First-principles data

At the HSE06-D3(BJ)//r2SCAN+rVV10 level, the etch step (*O)2(*S)SiF + HF(g) + H2O(g) → (*O)2SiF2 + *SH + H2O(g) (HF breaking the Si-S back bond, with H2O as the proton's relay; S in place of one of the site's O neighbours) on α-cristobalite SiO2(101) slab terminated by 4.9 single Si–OH groups per nm² of surface (computational cell spanning 1.63 nm² in the surface plane) shows a calculated E_g of the thin slab before reaction, surface states included of 6.44 eV, a vacuum-aligned HOMO level of the starting slab of -7.88 eV, a vacuum-aligned LUMO level of the starting slab of -1.44 eV, a calculated energy gap E_g of the thin slab with its surface states at the transition state of 6.78 eV, a calculated thin-slab band gap including surface states after the reaction step and removal of any gaseous product of 6.42 eV and a slab HOMO energy vs. vacuum after reaction, with any gas-phase product removed of -7.83 eV.

According to HSE06-D3(BJ)//r2SCAN+rVV10, the etch step (*Si)GeH3 + HF(g) + H2O(g) → *SiH + GeH3F(g) + H2O(g) (HF breaking the last Ge-Si back bond, with H2O as the proton's relay) on (111) surface of silicon with every outermost atom terminated by a single hydrogen atom (computational cell spanning 1.15 nm² in the surface plane) (remark: its k-points omit Γ, so the gap may be too wide; the saddle covers only part of the step) has a calculated energy gap E_g of the thin slab with its surface states at the transition state of 1.83 eV.

At the r2SCAN+rVV10 level, the reaction N-SiH2(NEt2)* + N → N-SiH(NEt2)* + NH (hydrogen abstraction by a radical; following N-H* + SiH2(NEt2)2 → N-SiH2(NEt2)* + HNEt2; the grafted Si is bonded to one NH of the surface) on β-Si3N4(0001) terminated with 6.0 NH2 and 6.0 NH groups per nm² (calculated in a cell of 1.50 square nanometers) shows a calculated thin-slab E_g including surface states prior to reaction of 3.77 eV, a calculated band gap E_g of the thin slab with surface states at the transition-state geometry of 1.47 eV and a calculated thin-slab band gap including surface states after the reaction and removal of any gaseous product of 2.06 eV.

At the HSE06-D3(BJ)//r2SCAN+rVV10 level, the etch step H2O2(g) → H2O (near the surface, with no covalent bond to it) + O (on the site's neighbour Si and a further Ge), with the surface's Si-Ge parted (the first reaction of H2O2 near the Si-Si back bond of (*Ge)(*GeH)(*Si)SiH) on H-terminated Si0.5Ge0.5(100)-(2×1) with one H per dimer atom (at a site with one Si that starts bonded to Si at 2.36, Si at 2.36, Si at 2.39 and Ge at 2.41 Å, 1.22 nm² cell) (remark: its k-points omit Γ, so the gap may be too wide; one random arrangement of the alloy) shows a calculated E_g of the thin slab before reaction, surface states included of 2.07 eV, a vacuum-aligned HOMO level of the starting slab of -5.26 eV, a vacuum-aligned LUMO level of the starting slab of -3.19 eV, a calculated energy gap E_g of the thin slab with its surface states at the transition state of 1.48 eV and a calculated band gap of the thin slab with adsorbed products, including surface states of 2.13 eV.

According to HSE06-D3(BJ)//r2SCAN+rVV10, the etch step (*Ge)2(*GeCl)GeCl + NH3(g) → (*Ge)2(*GeCl)Ge(NH2) + HCl(g) (NH3 replacing Cl) on dimerized Ge(100)-(2×1) with one terminal Ge-Cl bond per dimer atom (computational cell spanning 1.28 nm² in the surface plane) (remark: its k-points omit Γ, so the gap may be too wide) has a calculated E_g of the thin slab before reaction, surface states included of 1.69 eV, a vacuum-aligned HOMO level of the starting slab of -6.68 eV, a vacuum-aligned LUMO level of the starting slab of -5.00 eV, a calculated thin-slab band gap including surface states after the reaction step and removal of any gaseous product of 1.71 eV, a slab HOMO energy vs. vacuum after reaction, with any gas-phase product removed of -6.41 eV and an E_LUMO of the reacted slab (E_vac = 0, any gas product removed) of -4.70 eV.

At the HSE06-D3(BJ)//r2SCAN+rVV10 level, the etch step (*NH)2(*O)Si(OH) + HF(g) → (*NH)2SiF(OH) + *OH (HF breaking the Si-O back bond, with a neighbouring group of the surface as the proton's relay) on amorphous Si2N2O with NH2, OH and NH surface densities of 1.7, 3.4 and 3.4 nm⁻², respectively (attack on the 1.66 Å bond of the Si with pre-reaction bonds to O (1.62, 1.66 Å) and N (1.70, 1.73 Å), in a cell of 1.18 nm²) (remark: one patch of a glass that a learned potential made; one site of one small amorphous model; the surface is metastable, as it has a lower form) shows a calculated E_g of the thin slab before reaction, surface states included of 5.19 eV, a vacuum-aligned HOMO level of the starting slab of -6.25 eV and a vacuum-aligned LUMO level of the starting slab of -1.06 eV.

At the HSE06-D3(BJ)//r2SCAN+rVV10 level, the etch step CH3F(g) → CH3 (on 1 O) + F (on 2 Zn) (CH3F breaking its C-F bond) on clean w-ZnO(10-10) (computational cell spanning 1.34 nm² in the surface plane) shows a calculated E_g of the thin slab before reaction, surface states included of 2.51 eV, a vacuum-aligned HOMO level of the starting slab of -6.72 eV, a vacuum-aligned LUMO level of the starting slab of -4.21 eV, a calculated energy gap E_g of the thin slab with its surface states at the transition state of 2.52 eV and a calculated band gap of the thin slab with adsorbed products, including surface states of 2.53 eV.

At the r2SCAN+rVV10 level, a neutral In atom on Al's site in clean AlN(0001)-2×2 with Al adatoms (1.00 nm² cell) (remark: its k-points omit Γ, so the gap may be too wide) shows a calculated gap of the thin slab with its surface states (with In in an adatom's place) of 1.27 eV and a calculated gap of the thin slab with its surface states (with In in the top atomic layer (a site that bears an adatom)) of 1.30 eV.

At the HSE06-D3(BJ)//r2SCAN+rVV10 level, the etch step *Al + *NH2 + HCl(g) → *Al-Cl + NH3(g) (HCl turning NH2 into NH3) on AlN(0001) (top-layer Al sites: 75% Al-NH2, 25% Al-NH3) (computational cell spanning 1.00 nm² in the surface plane) (remark: one edge is a state of the slab's back; the polar slab has an unscreened field) shows a calculated E_g of the thin slab before reaction, surface states included of 3.42 eV, a vacuum-aligned HOMO level of the starting slab of -5.89 eV and a vacuum-aligned LUMO level of the starting slab of -2.47 eV.

According to r2SCAN+rVV10, the reaction GaCl(g) → GaCl* (adsorption of a growth species) on H-covered GaP(001)-2×2 (one H on each dimer, 1.18 nm² cell) (remark: its k-points omit Γ, so the gap may be too wide) has a calculated gap of the thin slab with its surface states (before adsorption) of 1.89 eV and a calculated gap of the thin slab with its surface states (with the molecule adsorbed) of 1.86 eV.